Computed values

r2SCAN meta-GGA gives Mn3Te4 in C2/m a resistivity times mean free path along worst axis of 31.7 ×10⁻¹⁶ Ω m² and a spin polarisation of current of 100 %.
r2SCAN meta-GGA predicts that Ba4Sb6O19 in I23 has an electron density of states mass of 0.40 m_e, an effective density of conduction states at 300 K of 6.3e+18 per cm³, a distance to the next conduction band of 2.26 eV, a hole density of states mass of 40 m_e, an effective density of valence states at 300 K of 6.3e+21 per cm³ and a distance to the next valence band of 0.00 eV.
r2SCAN meta-GGA gives fresnoite (Ba2TiSi2O8) a field gradient Vzz (Ba) of -15.5 ×10²¹ V/m², a field gradient's asymmetry (Ba) of 0.27, a quadrupole coupling size (Ba) of 88.7 MHz, a highest NQR line (Ba) of 44.9 MHz, a field gradient Vzz (Ti) of 1.35 ×10²¹ V/m² and a field gradient's asymmetry (Ti) of 0.00.
r2SCAN meta-GGA gives Ti2Rh5Si in Pbam a colour CIELAB (L*) of 80, a colour CIELAB (a*) of 1, a colour CIELAB (b*) of -3 and a colour CIELAB (C*) of 3.